Computed values

NaGe2N3 (Cmc21) / HSE06@PBE / calculated minimum direct band gap 3.726 eV
Fe5Co2MnNi2 (P4/mmm), at 6 GPa / DFT-PBE / net magnetization 1.9 μB/atom
Mo$_2$RhPt (P3m1) / DFT-PBEsol / DOS near E$_F$ (about ±0.2 eV) 1.089 states/eV per atom
Ga$_3$NP$_2$ (P3m1) / PBE0 (remark: doubtful: the run may have ended in a false, metastable or unconverged electronic or spin state) / calculated band-gap energy 0.6 eV
MoTe$_4$Br, atomically thin sheet, -1% uniaxial strain in its plane, at right angles to a shortest lattice vector / HSE06@PBE / calculated band-gap energy 1.5 eV
Sr$_2$IrNiO$_6$ (I4/m) / DFT-r2SCAN / largest atomic spin magnetic moment 1.720 Bohr magnetons
BaPb$_3$ (R$\bar{3}$m), -1.5% biaxial strain in the (0001) plane / PET-OMAD-S (machine-learned potential) / volume per atom 32 A^3/atom
kesterite copper zinc tin sulphide / DFT-r2SCAN / length of lattice vector a 5.413 Å / c-axis lattice parameter 10.82 Å / mass density 4.602 g cm⁻³ / mean nearest-neighbour distance 2.322 Å [observed: a = 5.434 Å (tetragonal), density = 4.547 g/cm³ (kesterite, powder, X-ray density, X-ray diffraction)]
V$_2$GeO$_4$F$_2$ (Pnma) / DFT-PBEsol / largest atomic spin magnetic moment 1.458 Bohr magnetons
Sc$_2$TiSiO$_7$ (Cm), -3.6% biaxial strain in the (001) plane, other dimensions held / DFT-PBE / calculated band-gap energy 4.2 eV
CaAs$_2$O$_6$ (P$\bar{3}$1m) / PET-OMat-S (machine-learned potential) / Hill shear modulus 60.83 GPa / aggregate Young's modulus Y (VRH) 155.4 GPa / stiffness matrix element C11 282.6 GPa / stiffness matrix element C12 110.9 GPa / stiffness matrix element C13 50.12 GPa / stiffness matrix element C33 143.8 GPa
Pd2SiGe (P21), -3% uniaxial strain along [010] / DFT-PBE / length of lattice vector a 5.017 Å / cell parameter along the b axis 4.581 Å / c-axis lattice parameter 5.577 Å / mass density 8.188 g cm⁻³ / mean nearest-neighbour distance 2.475 Å / smallest first-neighbour distance of palladium 2.410 Å